Simulation summary

- AlCl3 adsorbed on Al-terminated RuAl(100) precovered with 2.5 Me-amd per nm², 1.61 nm² cell, Me-amd: N,N'-dimethylacetamidinate: rev-vdW-DF2 (remark: the layer rearranges into a higher form than its reference, and a lower one may exist) net QTAIM charge on the adsorbate -0.52 e, adsorbate-induced work function change 0.62 eV, highest harmonic wavenumber of the adsorbate 457 cm-1
- SiH3CH3 on Si-terminated tetragonal MoSi2(112) with 6.5 CH3 nm⁻² preadsorbed, 1.24 nm² cell: rev-vdW-DF2 (remark: the surface itself rearranges; the layer rearranges into a lower form than its reference; may include a further rebuilding of the surface) net QTAIM charge on the adsorbate 0.00 e, adsorbate-induced work function change 0.06 eV, highest harmonic wavenumber of the adsorbate 3026 cm-1
- BH2* on N(CH3)2-precovered Mo(321), 3.6 N(CH3)2 nm⁻², 1.11 nm² cell: rev-vdW-DF2 (remark: the layer rearranges into a higher form than its reference, and a lower one may exist) net QTAIM charge on the adsorbate -0.82 e, adsorbate-induced work function change 0.01 eV, highest harmonic wavenumber of the adsorbate 1936 cm-1
- adsorbed SiH2Cl2 on Si-terminated CoSi2(111) carrying 9.0 pre-adsorbed Cl per nm², 1.12 nm² cell: rev-vdW-DF2 (remark: the surface itself rearranges; may include a further rebuilding of the surface) net QTAIM charge on the adsorbate 0.01 e, adsorbate-induced work function change -0.15 eV, highest harmonic wavenumber of the adsorbate 2215 cm-1